Computed values

DFT-r2SCAN predicts that cleavage through a sheet of interstitial H in the (01-12) plane of Al2O3 in R-3c (corundum-type structure, 8.2 H per nm² or 2 per primitive cell of the plane, neutral cell, cut between atomic planes 1.35 Å apart, with O outermost on both sides, with H on the relaxed surface after cleaving) (remark: may depend on the slab's thickness; may be a surface state) has a depth of the highest filled level below the vacuum level (of the face with H) of 5.84 eV.

DFT-r2SCAN gives the (100) surface plane of PbS (lead monosulfide) in Fm3̄m (bulk cleaved between atomic layers separated by 2.99 Å, 17.9 Å slab with Pb and S in each outermost layer, after relaxation in the 1×1 in-plane cell) (remark: may depend on the slab's thickness; may be a surface state) a depth of the highest filled level below the vacuum level of 4.57 eV.